DFT results

When the reaction O-Hf(C5H5)(NMe2)(OH)* + H2O → O-Hf(C5H5)(OH)2* + HNMe2 (co-reactant's ligand exchange; following O-H* + HfCp(NMe2)3 → O-Hf(C5H5)(NMe2)2* + HNMe2 and then O-Hf(C5H5)(NMe2)2* + H2O → O-Hf(C5H5)(NMe2)(OH)* + HNMe2; the grafted Hf is bonded to one O of the surface) on OH-terminated α-cristobalite SiO2(101), 4.9 single SiOH/nm² (1.63 nm² cell) is calculated with r2SCAN+rVV10 (remark: this method missed its lab check on barriers), the Ea (relative to the adsorbed state) is 0.24 eV, the relative energy of the transition state (zero = separated reactants) is -0.53 eV, the reverse activation barrier measured from the adsorbed final state is 0.89 eV and the overall energy barrier including desorption (largest rise from any state to a later one) is 0.84 eV.
We ran r2SCAN+rVV10 on the reaction SiCl2(g) → SiCl2* (addition to dangling bonds; the Si atom bridges the two sites) at two neighbouring atoms of a step's edge (bare Si and bare Si) on Si(001)-(2×1) with SB steps lacking rebonded edge atoms and H passivation away from the reaction site (4.73 nm² cell) (remark: this method missed its lab check on barriers; a spin crossing wasn't calculated; no saddle was found) and found that its Ea (relative to the path's starting point) is 0.00 eV.